C15 LaRh2 (Fd-3m) | r2SCAN | Allen-Dynes logarithmic average frequency ω$_{ln}$ calculated with the r2SCAN functional: 11.9 meV | electron–phonon coupling constant times mean square phonon energy: 61 meV²
Pt$_2$PbBi (P$\bar{6}$m2, no. 187) | r2SCAN | Allen-Dynes logarithmic average frequency ω$_{ln}$ calculated with the r2SCAN functional: 7.9 meV | λ$_L$ (clean limit, r2SCAN): 38 nm | coherence length ξ of the defect-free superconductor calculated with the r2SCAN functional: 1334 nm | electron–phonon coupling constant times mean square phonon energy: 43 meV²
NaThRuH$_6$ (F$\bar{4}$3m, no. 216) | r2SCAN | Allen-Dynes logarithmic average frequency ω$_{ln}$ calculated with the r2SCAN functional: 22.5 meV | λ$_L$ (clean limit, r2SCAN): 102 nm | coherence length ξ of the defect-free superconductor calculated with the r2SCAN functional: 598 nm | electron–phonon coupling constant times mean square phonon energy in r2SCAN: 2212 meV²
YPtSi$_3$ (I4mm, no. 107) | r2SCAN | Allen-Dynes logarithmic average frequency ω$_{ln}$ calculated with the r2SCAN functional: 15.5 meV | λ$_L$ (clean limit, r2SCAN): 52 nm | coherence length ξ of the defect-free superconductor calculated with the r2SCAN functional: 107 nm | r2SCAN superconducting gap anisotropy on the Fermi surface: 57 % | electron–phonon coupling constant times mean square phonon energy in r2SCAN: 372 meV²
ReBe$_4$Si (F$\bar{4}$3m, no. 216) | r2SCAN | Allen-Dynes logarithmic average frequency ω$_{ln}$ calculated with the r2SCAN functional: 28.9 meV | λ$_L$ (clean limit, r2SCAN): 52 nm | coherence length ξ of the defect-free superconductor calculated with the r2SCAN functional: 48 nm | r2SCAN superconducting gap anisotropy on the Fermi surface: 53 % | electron–phonon coupling constant times mean square phonon energy in r2SCAN: 1339 meV²
BaNb$_4$O$_5$F (P4/mmm, no. 123) | r2SCAN | Allen-Dynes logarithmic average frequency ω$_{ln}$ calculated with the r2SCAN functional: 28.9 meV | electron–phonon coupling constant times mean square phonon energy in r2SCAN: 392 meV²
ErNb3C4 (R-3m) | r2SCAN | Allen-Dynes logarithmic average frequency ω$_{ln}$ calculated with the r2SCAN functional: 24.0 meV | λ$_L$ (clean limit, r2SCAN): 62 nm | coherence length ξ of the defect-free superconductor calculated with the r2SCAN functional: 14 nm | r2SCAN superconducting gap anisotropy on the Fermi surface: 30 % | electron–phonon coupling constant times mean square phonon energy in r2SCAN: 1592 meV² | depairing current density J$_d$ of the defect-free crystal: 184 MA/cm²
L12 Pt$_3$Zn (Pm$\bar{3}$m, no. 221) | r2SCAN | Allen-Dynes logarithmic average frequency ω$_{ln}$ calculated with the r2SCAN functional: 11.2 meV | λ$_L$ (clean limit, r2SCAN): 37 nm | coherence length ξ of the defect-free superconductor calculated with the r2SCAN functional: 326 nm | r2SCAN superconducting gap anisotropy on the Fermi surface: 77 % | electron–phonon coupling constant times mean square phonon energy in r2SCAN: 91 meV² | thermodynamic critical field μ₀H_c(T = 0 K): 21 mT